DFT results

clean W(110), surface W atom (bonded to 10 W, and to N of the adsorbate; level with the adsorbate-free surface's top heavy atom) beside reacted N2O (split into N2 (on W) and O (on W)), adsorbed at an areal density of 0.88/nm²
functional: r2SCAN on r2SCAN+rVV10 geometries
remark: other products may be lower
Bader charge on W in the ground state: 0.34 e
atoms-in-molecules (AIM) charge on W with the core vacancy present and its charge counted: -0.23 e